DFT results

formula & space group & functional & result \\
\hline
Zr3PdS & Cmcm & r2SCAN & reflectivity at 450 nm 45 %; reflectivity at 550 nm 55 %; reflectivity at 633 nm 60 %; reflectivity at 650 nm 60 % \\
CsRhIrSb2 & I-4m2 & r²SCAN+rVV10 & reflectivity at 450 nm 38 %; reflectivity at 550 nm 44 %; reflectivity at 633 nm 42 %; reflectivity at 650 nm 41 % \\
CsNaCeSe3 & P21/m & r²SCAN+rVV10 & d_NN(Na–Se) 2.78 angstrom; d_NN(Ce–Se) 2.79 angstrom; d_NN(Cs–Se) 3.62 angstrom \\
Ca2P2S6 & C2/m & r²SCAN+rVV10 & Bader partial charge averaged over Ca sites 1.52 e; Bader partial charge averaged over P sites 1.31 e; Bader partial charge averaged over S sites -0.94 e \\
Nb5Mn & P4/mmm & r2SCAN & d(log moment)/d(log volume) 2.76; bulk modulus 143 GPa \\
SnNbF6 & C2/m & r2SCAN & formation energy per atom -2.9 eV atom⁻¹ \\
La2IrO6 & P21/c & r2SCAN & energy above hull (E_hull) 0.0 meV atom⁻¹; cohesive energy (E_coh) 6.03 eV atom⁻¹; ρ 7.12 g/cm^3; ΔE_f with SOC -2.483 eV atom⁻¹ \\
MgNiVO(PO4)2 & Pnma & r²SCAN+U shifted to the HSE06 gap & a-axis refractive index at 589 nm 1.82; n_b(589 nm) 1.76; refractive index n in the crystallographic c direction at λ = 589 nm 1.86 \\
Ti2Co2Au & P4/mbm & r2SCAN & 3d-projected local density of states at the Fermi level per eV per titanium atom 0.70; 3d-projected local density of states at the Fermi level per eV per cobalt atom 0.47; 5d-projected local density of states at the Fermi level per eV per gold atom 0.053 \\
Zr4RhBi2 & I4/mcm & r2SCAN & mean Bader atomic volume of zirconium 17.5 Å^3; mean Bader atomic volume of rhodium 22.5 Å^3; mean Bader atomic volume of bismuth 37.6 Å^3 \\
C6H4BrNO2Pb & C2/c & r²SCAN+rVV10 & bulk modulus divided by modulus of rigidity 2.11; P-wave velocity V_P 2.67 km/s; transverse sound velocity 1.44 km/s; average speed of sound 1.61 km/s; T_D 205 K; minimum lattice thermal conductivity κ_min 0.57 W/m-K \\
BaPdSb & P63/mmc & r²SCAN+rVV10 & single-crystal elastic constant C11 106 GPa; single-crystal elastic constant C12 72.7 GPa; single-crystal elastic constant C13 29.2 GPa; single-crystal elastic constant C33 74.9 GPa; single-crystal elastic constant C44 24.4 GPa \\